## trigonal Al2TaC3 (space group P-3m1, trigonal)
r²SCAN results
volume: 10.3 A^3/atom

## K2Ca2I5Br (space group P1)
r²SCAN results
frequency of the highest optical mode at Γ in the computed cell: 195.2 cm^-1
enthalpy of mixing ΔH_mix from the R-3 end members KCaBr3 and KCaI3: 3.567 meV atom⁻¹

## InAl4BiSb4 (space group Cm)
LDA results
remark: doubtful: the result may owe much to the strain of another method's geometry
calculated direct gap E_g,dir: 0.536 eV

## monoclinic MgZn3Se2Te2 (space group Pm, monoclinic)
AM05 results
m_e*: 0.12 m₀

## Y5B (space group R-3m)
PET-OMat-S (machine-learned potential) results
second-order elastic constant C44: 14.48 GPa
Poisson's ratio (Hill): 0.409
v_L (polycrystal): 3.081 km/s
isotropic aggregate V_S: 1.210 km/s
θ_D from elastic constants: 133.4 K

## L12 Pt3Cd
HISS+SOC results
DOS within ~0.2 eV of E_F: 0.656 states/eV per atom

## tetragonal HfCuNi (space group I4mm, tetragonal)
optPBE-vdW results
formation energy: -0.37 eV atom⁻¹

## triclinic Mg4Si3GeN8 (space group P1, triclinic), +2.4% uniaxial deformation along [010]
PBEsol+D3(BJ) results
calculated direct gap E_g,dir: 3.922 eV

## MnIn2S2Se2 (space group P1)
SevenNet-l3i5 (machine-learned potential) results
bulk modulus B_0: 28 GPa

## rhombohedral Mg2STe (space group R3m, rhombohedral)
PET-MAD-S 1.6 (machine-learned potential) results
remark: without LO-TO splitting
highest optical phonon frequency at Γ: 379 cm^-1

## tetragonal Zn4As2IBr (space group I-4, tetragonal), +1.6% biaxial strain in (100), no Poisson relaxation
DD-r2SCANH results
calculated band-gap energy: 2.47 eV

## orthorhombic Na4Au2PBi (space group Amm2, orthorhombic)
HSE06 results
theoretical density: 6.134 g cm⁻³
average nearest-neighbour interatomic distance: 2.784 Å
cell parameter a: 5.859 Å
cell length b: 9.114 Å
c-axis length: 7.360 Å
mean Bi-site bond distance (CN = 2): 2.768 Å